Computed values

At the GGA-PBEsol level, Ir1 Mn2 N1 [P-6m2] shows a formation energy per atom of -0.41 eV per atom.

According to GGA-PBEsol, Ag1 Cu4 Sn1 [C2] has a formation energy per atom of 0.04 eV per atom.

According to DFT-LDA, MgSc2Pb2 [P4/mbm] (remark: doubtful: it includes the strain energy of another functional's geometry) has a formation energy per atom of -0.37 eV per atom.

According to GGA-PBEsol, Re1 Se10 Ta4 [Cm] (remark: doubtful: it includes the strain energy of another functional's geometry) has a formation energy per atom of -0.75 eV per atom.

At the optPBE-vdW level, Pt3Cu4Sn [C2/m] (remark: doubtful: it includes the strain energy of another functional's geometry) shows a formation energy per atom of -0.17 eV per atom.

At the DFT-LDA level, IrPtNi3Al5 [P4mm] (remark: doubtful: it includes the strain energy of another functional's geometry) shows a formation energy per atom of -0.78 eV per atom.

At the r2SCAN meta-GGA level, Nd1 Pt2 Zn3 [P6/mmm] shows a formation energy per atom of -0.77 eV per atom.

According to OFR2, Al1 Se2 [Pa-3] (remark: doubtful: it includes the strain energy of another functional's geometry) has a formation energy per atom of -0.55 eV per atom.